Computed values

According to r²SCAN-D4//ωB97X-D3(BJ), the dipolar dissociation (DD) channel e⁻ + C2HF5 → H⁻ + [C2F5]⁺ + e⁻ (gas phase) (parent molecule: pentafluoroethane) (remark: not checked against measurements) has a thermochemical onset at 0 K of 12.75 eV. At the ωB97M-V//ωB97X-D3(BJ) level, the gas-phase electron-impact dissociative ionization SeF + e⁻ → F⁺ + Se + 2e⁻ (remark: not checked against measurements) shows a thermochemical onset at 0 K of 20.87 eV. According to CCSD(T)//ωB97X-D3(BJ), the gas-phase ion-pair formation e⁻ + Hdmap → (CH3)2NCH2CHCH3⁺ (rearranged) + OH⁻ + e⁻ (parent molecule: 1-dimethylamino-2-propanol) (remark: not checked against measurements) has a thermochemical onset at 0 K of 7.14 eV. According to PBE0-D3(BJ)//ωB97X-D3(BJ), neutral loss of CO on electron ionization of gaseous BH2(CO) (products: BH2⁺ + CO + 2 e⁻) (remark: not checked against measurements) has a thermochemical onset at 0 K of 11.00 eV. At the CCSD(T)//ωB97X-D3(BJ) level, the gas-phase ion-pair formation e⁻ + TiHF3 → TiHF2⁺ + F⁻ + e⁻ (remark: not checked against measurements) shows a thermochemical onset at 0 K of 11.64 eV. According to B2GP-PLYP-D3(BJ)//ωB97X-D3(BJ), the gas-phase electron–GaClI collision process yielding the GaI⁺ fragment ion, a neutral Cl atom and 2 free electrons (remark: not checked against measurements) has a thermochemical onset at 0 K of 11.20 eV. According to PBE0-D3(BJ)//ωB97X-D3(BJ), the gas-phase electron-impact dissociative ionization NbO + e⁻ → Nb⁺ + O + 2e⁻ (remark: not checked against measurements; an atom's spin-orbit lowering may be too small) has a thermochemical onset at 0 K of 14.20 eV. At the ωB97M-V//ωB97X-D3(BJ) level, the gas-phase dissociative ionization e⁻ + MoF5(NHMe) → MoF5⁺ + NHMe + 2 e⁻ (remark: not checked against measurements) shows a thermochemical onset at 0 K of 12.21 eV. At the PBE0-D3(BJ)//ωB97X-D3(BJ) level, the dipolar dissociation (DD) channel e⁻ + PFBr2 → F⁻ + [PBr2]⁺ + e⁻ (gas phase) (remark: not checked against measurements) shows a thermochemical onset at 0 K of 9.98 eV. At the B2GP-PLYP-D3(BJ)//ωB97X-D3(BJ) level, the gas-phase dissociative ionization e⁻ + AlCl(NEtMe) → Al(NEtMe)⁺ + Cl + 2 e⁻ (remark: not checked against measurements) shows a thermochemical onset at 0 K of 11.03 eV. At the r²SCAN-D4//ωB97X-D3(BJ) level, dissociative electron ionisation of an isolated BBr2(SH) molecule giving neutral BBr(SH), Br⁺ and 2 outgoing electrons (remark: not checked against measurements) shows a thermochemical onset at 0 K of 15.92 eV. According to B2GP-PLYP-D3(BJ)//ωB97X-D3(BJ), dissociative electron ionisation of an isolated TaCl2(OH) molecule giving neutral TaCl(OH), Cl⁺ and 2 outgoing electrons (remark: not checked against measurements; a ground state's spin is unsure) has a thermochemical onset at 0 K of 17.83 eV. According to ωB97M-V//ωB97X-D3(BJ), the gas-phase dissociative electron attachment e⁻ + Hf(SiH3)(OMe)3 → Hf(SiH3)(OMe)2⁻ + OCH3 (remark: not checked against measurements) has a thermochemical onset at 0 K of 4.86 eV. At the ωB97M-V//ωB97X-D3(BJ) level, dissociative electron attachment to gas-phase WCl5(NH2) yielding Cl⁻ and WCl4(NH2) (remark: not checked against measurements; far from the other functionals) shows a thermochemical onset at 0 K of -1.89 eV. According to CCSD(T)//ωB97X-D3(BJ), the gas-phase dissociative electron attachment e⁻ + ScCl2(OEt) → ScCl(OEt) + Cl⁻ (remark: not checked against measurements) has a thermochemical onset at 0 K of 1.79 eV. At the PBE0-D3(BJ)//ωB97X-D3(BJ) level, the gas-phase ion-pair formation e⁻ + InH2(SiMe3) → InH2⁻ + SiMe3⁺ + e⁻ (remark: not checked against measurements) shows a thermochemical onset at 0 K of 7.50 eV. According to r²SCAN-D4//ωB97X-D3(BJ), the gas-phase dissociative ionization e⁻ + Re(O)Me → ReMe + O⁺ + 2 e⁻ (remark: not checked against measurements; includes a large, rough spin-orbit shift) has a thermochemical onset at 0 K of 20.62 eV. At the r²SCAN-D4//ωB97X-D3(BJ) level, the gas-phase dissociative electron attachment e⁻ + ZnEt(NHMe) → ZnEt⁻ + NHMe (remark: not checked against measurements) shows a thermochemical onset at 0 K of 2.28 eV. According to PBE0-D3(BJ)//ωB97X-D3(BJ), the gas-phase dissociative electron attachment e⁻ + RuCpH(CO)2 → RuCpH(CO)⁻ + CO (remark: not checked against measurements) has a thermochemical onset at 0 K of 1.16 eV. According to B2GP-PLYP-D3(BJ)//ωB97X-D3(BJ), the gas-phase dissociative electron attachment e⁻ + Sb(OEt)3 → Sb(OEt)2 + OEt⁻ (remark: not checked against measurements) has a thermochemical onset at 0 K of 1.68 eV. According to ωB97M-V//ωB97X-D3(BJ), dissociative electron ionisation of an isolated AsOBr2 molecule giving neutral AsOBr, Br⁺ and 2 outgoing electrons (remark: not checked against measurements) has a thermochemical onset at 0 K of 12.44 eV. At the r²SCAN-D4//ωB97X-D3(BJ) level, dissociative electron attachment to gas-phase GeCl3I yielding I⁻ and GeCl3 (remark: not checked against measurements) shows a thermochemical onset at 0 K of -0.57 eV. At the B2GP-PLYP-D3(BJ)//ωB97X-D3(BJ) level, the gas-phase dissociative ionization e⁻ + TaCl3(OEt) → TaCl2(OEt) + Cl⁺ + 2 e⁻ (remark: not checked against measurements) shows a thermochemical onset at 0 K of 17.21 eV. According to ωB97M-V//ωB97X-D3(BJ), ion-pair dissociation of gaseous AgI into Ag⁺ and I⁻ by electron impact (remark: not checked against measurements) has a thermochemical onset at 0 K of 6.80 eV.